Calculations on ordered Sn0.375Si0.625 (P3m1) (same cell size and shape as Ge3Si5) with DFT (PBE) yield an electronic density of states near the Fermi level (within about 0.2 eV) of 0.181 states/eV per atom. With HSE06@PBE, we obtain for ordered ZnS0.5Te0.5 (P-4m2) ((001)-plane biaxial strain: -2%) a theoretical energy gap of 1.67 eV. Measurements on unstrained ZnS0.5Te0.5 (alloy) find a band gap of 2.36 eV. With DFT (PBEsol), we obtain for ordered Sc0.5In0.5N (P4/mmm) a shear modulus (VRH average) of 121.1 GPa, an aggregate Young's modulus Y (VRH) of 301.0 GPa, a C11 of 383.8 GPa, a C12 of 82.47 GPa and a C13 of 127.8 GPa. Calculations on Cd1 Cr1 Mg1 O4 (Imma) with PBE+U yield a magnetic moment per atom of 0.29 μB/atom.